Within r²SCAN, a Zn atom (bonded to 4 O; 3.95 Å from the defect) at an O vacancy holding one H (charge +1; as H on metal; the missing O was bonded to 2 Ga and 2 Zn; nearest metals Zn at 1.6 Å, Zn at 2.2 Å, Ga at 2.3 Å, Ga at 2.6 Å and Ga at 3.5 Å) in a-InGaZnO4 obtained at a quenching rate of 3 K ps⁻¹ (remark: not checked against measurements; a learned potential made the glass; without the cell's charged background, about 0.2 eV higher per unit of positive charge; with the core hole its sign may differ) is found to have an initial-state Zn 1s binding-energy shift (relative to its element's mean in the defect-free film) of -0.46 eV and an initial-state Zn 1s binding-energy shift (relative to the same atom without the defect) of -0.16 eV.